Calculated properties

| formula | system | theory | remark | result |
|---|---|---|---|---|
| ZnSe:N (F-43m, N_N = 6.9×10²⁰ cm⁻³, 3.12% of Se sites) | periodic array of neutral dopants, at the undoped r2SCAN lattice, no spin-orbit coupling | TASK on r2SCAN geometries | not checked against measurements | relative band velocity at EF (doped/undoped, with the dopant-array band-folding correction) 0.95; spectral weight retained by the unfolded band at EF 95 %; proportion of the band's wavefunction weight on N sites at E = EF 3.2 %; wavefunction weight of the undoped band on the replaced atom at kF 2.4 % |
| aminated monoclinic HfO2(001) with 3.8 bridging NH2 and 3.8 bridging OH per square nanometre | band of the antisymmetric N-H stretch of NH2 bonded to two Hf (3 modes per cell) at the reacting site before the step N-H* + HfCl4 → N-HfCl3* + HCl, 1.1 nm² cell | rev-vdW-DF2 | such values missed their lab check in r2SCAN+rVV10 | harmonic vibrational frequency (intensity-weighted average) 3456 cm-1 |
| initially bare monoclinic WO3 (001) surface at a HCl coverage of 0.9 nm⁻² | 1.08 nm² cell | HSE06//r2SCAN+rVV10 | - | E_HOMO of the slab's top half (vs. vacuum level) -8.77 eV; conduction band minimum of the slab's upper half relative to vacuum -6.65 eV |
| MgZnO2 in space group Pmc2₁ doped to 2.6×10²¹ cm⁻³ with In on the Zn sublattice (12.5% of sites) | ordered alloy, periodic array of neutral dopants, at the undoped r2SCAN lattice, no spin-orbit coupling | LAK on r2SCAN geometries | not checked against measurements; the Fermi level is uncertain | εF − εc 1.398 eV |
| bare WC(0001), ending in W | ordered monolayer of the phosphonic acid C8H19O3P (R-PO(OH)2 → RPO3H* + ½ H2, R = octyl), 3.9 molecules per nm², 2 per cell | rev-vdW-DF2 | not checked against measurements | per-molecule reaction energy ΔEr (from the uncoated surface and gaseous reactant, ΔEr < 0 favorable) -3.30 eV; monolayer formation energy per unit area from the uncoated surface and the gas (negative if favourable) -12.9 eV/nm²; work function Φ of the uncoated substrate 5.13 eV |
| HfI adsorbed on the Hf/N-terminated HfN(100) surface | - | rev-vdW-DF2 | - | nearest surface N distance from adsorbate Hf 2.06 Å; shortest bond from adsorbate Hf to surface Hf 3.07 Å; nearest surface Hf distance from adsorbate I 3.06 Å; internal Hf-I bond length of the adsorbate 2.87 Å |
| amorphous In-Ga-Zn oxide (In:Ga:Zn = 3:1:1) | In atom (bonded to 6 O at 2.05 to 2.38 Å), defect-free, quenched sample 8 | DFT (r2SCAN) | such values missed their lab check, which had only other elements; a learned potential made the glass | ¹¹⁵In quadrupolar coupling constant C_Q 183 MHz; ηQ 0.50 |
| F dopant at the O site of amorphous In-Zn-O with cation ratio In:Zn = 2:1 | mean over sites | HISS | a learned potential made the glass; not checked against measurements; a lower hop is often missed; one hop doesn't show how mobile it is; the sites that gave a value needn't be typical | minimum hopping barrier Eb of F in charge state +1 1.31 eV |
| Si3H8 adsorbed on Ru/Si-terminated CsCl-type RuSi(110) precovered with 14.4 Si per nm² | 0.97 nm² cell | rev-vdW-DF2 | - | internal Si-H bond length of the adsorbate 1.50 Å; silicon–silicon bond length in the adsorbate 2.35 Å |
| Co(0001) (clean surface) | surface Co atom (bonded to 9 Co, and to 2 F of the adsorbate; 0.1 Å above the adsorbate-free surface's top heavy atom) beside the adsorbed product of the step WF5* → WF4* + F* (earlier: WF6 dissociates at its bond to F), coverage 1.19 per nm² | r2SCAN on r2SCAN+rVV10 geometries | the product may have lower forms | net Bader charge of the cobalt atom in the ground state 0.37 e; Q_Bader of Co (final state, incl. core-hole charge) 0.21 e; site-resolved Co spin moment in the electronic ground state 2.03 μ_B; on-site spin magnetic moment μs of Co (XPS final state, with core hole) 0.69 μ_B |
| HfO2-on-SiO2 dielectric stack on the (001) surface of silicon | Si atom (bonded to 1 O at 1.62 Å and 3 Si at 2.32 to 2.35 Å; bonded to the added O; 4.7 Å into the Si from the Si/SiO2 interface at the channel's upper face) at interstitial O (charge 0; 3.5 Å into the Si from the Si/SiO2 interface at the channel's upper face) in a stack | r2SCAN ΔSCF on HSE06 geometries | atoms' shifts narrowly missed their lab check; one small model of the interface; the frozen core made Si's shifts 12% too large in test molecules | change in the same atom's Si 2p binding energy on introducing the defect 0.55 eV |
| baddeleyite (zirconium dioxide) | C-on-O substitution paired with an Y-on-Zr substitution, in its lowest form at each charge | DFT (r2SCAN) | not checked against measurements | triple donor level (+2/+3) above Ev 2.09 eV; dε(+3/+2)/dP, referenced to the VBM -82 meV/GPa; shift per unit pressure of the (+3/+2) trap depth measured from the conduction band edge, EC − ET 83 meV/GPa |
| beta-silicon nitride | Os-on-Si substitution, charge +2, spin 1, about Cs symmetry, nucleus: Os with 4 N at 1.81 to 1.89 Å, part of the defect and with the most spin | r2SCAN on HSE06 geometries | the ground state is unsure | net spin within the atom's Voronoi cell 0.987 electrons |
| a single Mg adatom at a close-packed step of Ag(100) | - | DFT-PBEsol | the same calculation in r2SCAN+rVV10 missed its lab check on metal adatoms | Ead at the lower side of the step edge (isolated-atom reference, negative = stable) -2.166 eV |
| amorphous mixed oxide of indium, gallium and zinc in the atomic proportions 1:4:1 | O atom (bonded to 1 In and 2 Ga; 3.85 Å from the defect) at interstitial H (charge -1; as a hydroxyl; nearest metals Zn at 2.3 Å, Ga at 2.3 Å, In at 2.5 Å, Ga at 2.8 Å and Ga at 3.0 Å) | DFT (r2SCAN) | not checked against measurements; a learned potential made the glass; metals trap two of the electrons, and in HSE06 such forms are almost never as stable as charge +1; without the cell's charged background, about 0.2 eV higher per unit of positive charge; with the core hole its sign may differ | initial-state O 1s core-level binding energy shift relative to the O average in the defect-free film 0.01 eV; initial-state O 1s core-level shift (CLS) from the same atom's binding energy in the pristine structure -0.02 eV |
| amorphous mixed oxide of indium, gallium and zinc in the atomic proportions 3:2:1 | Zn atom (bonded to 4 O; 3.90 Å from the defect) at an O vacancy holding one H (charge -1; as H on metal; the missing O was bonded to 1 In, 1 Ga and 1 Zn; nearest metals Zn at 1.9 Å, Ga at 1.9 Å, In at 2.2 Å, Ga at 3.2 Å and In at 3.7 Å) | DFT (r2SCAN) | not checked against measurements; a learned potential made the glass; metals trap two of the electrons, and in HSE06 such forms are almost never as stable as charge +1; without the cell's charged background, about 0.2 eV higher per unit of positive charge; with the core hole its sign may differ | initial-state Zn 1s core-level binding energy shift relative to the Zn average in the defect-free film 0.00 eV; initial-state Zn 1s core-level shift (CLS) from the same atom's binding energy in the pristine structure -0.22 eV |